Simulation summary

When Al_i in beta-Ga2O3 (charge +3, no free-carrier scattering, 1e20 defects/cm³, 300 K, relaxation-time approximation) is calculated with HSE06 (partly with r2SCAN force constants) + T-matrix and Boltzmann transport (remark: the same calculation in r2SCAN missed its lab check on dopants that give free carriers; the defect's scattering is probably a little low), the phonon frequency at 50% cumulative lattice thermal conductivity is 1.8 THz and the phonon mean free path ℓ at which the normalised accumulated κ is 50% is 84 nm.
When Ti on C's site in 3C-SiC (space group F-43m) (charge +1, 1 unpaired electron, Ti relaxed off the site, like an interstitial beside a vacancy, no free-carrier scattering, 1e20 defects/cm³, 300 K, relaxation-time approximation) is calculated with PBEsol (partly with r2SCAN force constants) + T-matrix and Boltzmann transport (remark: the same calculation in r2SCAN missed its lab check on dopants that give free carriers; the defect's scattering is probably a little low; leaves out scattering by the defect's spin or reorientation; may not be converged in the phonon mesh; from a small supercell, whose images affect the defect strongly; sensitive to a small gap between the defect's levels), the phonon frequency at 50% cumulative lattice thermal conductivity is 1.8 THz and the phonon mean free path ℓ at which the normalised accumulated κ is 50% is 2800 nm.
We ran PBEsol (partly with r2SCAN force constants) + T-matrix and Boltzmann transport on Gd_In in ZnInGaO4 (space group R3m) (ordered model, neutral, 1e20 defects/cm³, 300 K, relaxation-time approximation) (remark: the same calculation in r2SCAN missed its lab check; the real, disordered material conducts heat much less well) and found that its phonon frequency at 50% cumulative lattice thermal conductivity is 1.6 THz and its phonon mean free path ℓ at which the normalised accumulated κ is 50% is 200 nm.
We ran PBEsol (partly with r2SCAN force constants) + T-matrix and Boltzmann transport on interstitial Si in BN (space group F-43m) (charge +2, no free-carrier scattering, 1e20 defects/cm³, 300 K, relaxation-time approximation) (remark: the same calculation in r2SCAN missed its lab check on dopants that give free carriers; the defect's scattering is probably a little low; from a small supercell, whose images affect the defect strongly) and found that its phonon frequency at 50% cumulative lattice thermal conductivity is 9.6 THz and its phonon mean free path ℓ at which the normalised accumulated κ is 50% is 69 nm.